Simulation summary

Within r2SCAN meta-GGA, orthorhombic GaNaFr₂Cl₃F₃ (Fmm2) is found to have a directionally averaged hole effective mass (harmonic mean) of 1.292 mₑ and an ω_max(Γ) of the simulation cell of 527.2 cm^-1.

Within BLYP+U, tetragonal HfAl₂ZnN₄ (I4̄2m) is found to have a directionally averaged hole effective mass (harmonic mean) of 2.034 mₑ.

Within r2SCAN meta-GGA, trigonal Al₂PbSi₂O₈ (P3̄) (remark: doubtful) is found to have a directionally averaged hole effective mass (harmonic mean) of 2.502 mₑ.

hexagonal CuMgP (P6₃mc) was studied in MS1, where its directionally averaged hole effective mass (harmonic mean) equals 0.258 mₑ.

tetragonal MgBaAsH (P4/nmm) was studied in TASK, where its directionally averaged hole effective mass (harmonic mean) equals 0.614 mₑ.

rhombohedral Cd₂RbBO₃Cl₂ (R32) was studied in r²SCAN+D4, where its directionally averaged hole effective mass (harmonic mean) equals 2.179 mₑ and its ω_max(Γ) of the simulation cell equals 1249 cm^-1.

orthorhombic Li₂KP (Pmmn) was studied in TASK (remark: doubtful), where its directionally averaged hole effective mass (harmonic mean) equals 0.691 mₑ.

Within r2SCAN meta-GGA, rhombohedral AgBi₄LaS₈ (R3m) is found to have a directionally averaged hole effective mass (harmonic mean) of 1.160 mₑ.

hexagonal PdBaO₃ (P6₃/mmc) was studied in DFT-LDA (remark: doubtful), where its directionally averaged hole effective mass (harmonic mean) equals 2.739 mₑ.

Within GGA-PBEsol, monoclinic ordered Ba₀.₅Sr₁.₅MgAs₂ (Cm) is found to have a directionally averaged hole effective mass (harmonic mean) of 0.377 mₑ, an ω_max(Γ) of the simulation cell of 275.0 cm^-1 and a mixing enthalpy with respect to Cmc21 Ba₂MgAs₂ and Cmc21 Sr₂MgAs₂ of 14.80 meV atom⁻¹.

Within DFT-LDA, tetragonal SnAlNaSe₄ (I4̄) (remark: doubtful) is found to have a directionally averaged hole effective mass (harmonic mean) of 1.311 mₑ.

Within WC, Cs2SeCl4Br2 (I4/mmm) (remark: doubtful) is found to have a directionally averaged hole effective mass (harmonic mean) of 1.182 mₑ.

rhombohedral AlLuLa₂S₆ (R3) was studied in r²SCAN+SOC, where its directionally averaged hole effective mass (harmonic mean) equals 0.575 mₑ.

Within r2SCAN meta-GGA, monoclinic ordered CsAcSe₀.₅S₁.₅ (Pm) (remark: doubtful) is found to have a directionally averaged hole effective mass (harmonic mean) of 0.834 mₑ.

Within DFT-LDA, monoclinic ZrAgPO₅ (C2/c) (remark: doubtful) is found to have a directionally averaged hole effective mass (harmonic mean) of 3.937 mₑ.

InGa6P7 (R3m) was studied in r2SCAN meta-GGA, where its directionally averaged hole effective mass (harmonic mean) equals 0.336 mₑ.

orthorhombic LaIBr₂ (Cmc2₁) was studied in rVV10, where its directionally averaged hole effective mass (harmonic mean) equals 0.729 mₑ, its Hill-averaged shear modulus GH equals 11.27 GPa, its Young's modulus (Voigt–Reuss–Hill average) equals 29.11 GPa, its ω_max(Γ) of the simulation cell equals 158.6 cm^-1, its mixing enthalpy with respect to Cmcm LaI₃ and Cmcm LaBr₃ equals 10.01 meV atom⁻¹ and its Poisson's ratio from the Hill-averaged bulk and shear moduli equals 0.291.

Within optB88-vdW, Ca4MgZnP2As2 (Cm) is found to have a directionally averaged hole effective mass (harmonic mean) of 0.463 mₑ.

Within r2SCAN meta-GGA, AlGa3PAs2Sb (P1) is found to have a directionally averaged hole effective mass (harmonic mean) of 0.172 mₑ, an ω_max(Γ) of the simulation cell of 398.4 cm^-1 and a mixing enthalpy with respect to I4̄ Ga₄PAs₂Sb and I4̄ Al₄PAs₂Sb of 2.891 meV atom⁻¹.

triclinic ordered Hf₀.₅Zr₀.₂₅Ti₀.₂₅SSe (P1) was studied in HSE06+D3(BJ), where its directionally averaged hole effective mass (harmonic mean) equals 0.296 mₑ.

Within GGA-PBEsol, monoclinic ZnPb₃SeTe₃ (Cm) (remark: doubtful) is found to have a directionally averaged hole effective mass (harmonic mean) of 0.265 mₑ.

monoclinic CdSrBa₂S₄ (P2/m) was studied in GGA-PBEsol, where its directionally averaged hole effective mass (harmonic mean) equals 0.554 mₑ, its Hill-averaged shear modulus GH equals 22.16 GPa, its Young's modulus (Voigt–Reuss–Hill average) equals 58.29 GPa, its Poisson's ratio from the Hill-averaged bulk and shear moduli equals 0.315 and its polycrystalline longitudinal elastic wave velocity vl equals 4.223 km s⁻¹.

Within GGA-PBEsol, triclinic GaPOS₃ (P1) (remark: doubtful) is found to have a directionally averaged hole effective mass (harmonic mean) of 1.246 mₑ.

tetragonal BaS₂ (I4/mmm) was studied in GGA-PBEsol (remark: doubtful), where its directionally averaged hole effective mass (harmonic mean) equals 1.009 mₑ.